DFT results

## CmCl3 [No. 176], [11-20]–[1-100] shear strain: +2.4%
LDA+U+SOC results
largest local magnetic moment (spin contribution): 6.421 μ_B
max. abs. orbital moment on a single atom: 0.110 μ_B